Simulation summary

| compound | symmetry | case | functional | result |
|---|---|---|---|---|
| W₆Ag | Fmmm | +1.6% biaxial strain in the (100) plane | DFT (PBE) | volume 16.8 Å³/atom |
| VNi₃Te₈ | - | 2D sheet, +1.5% biaxial strain in its plane | r2SCAN meta-GGA | work function 4.67 eV |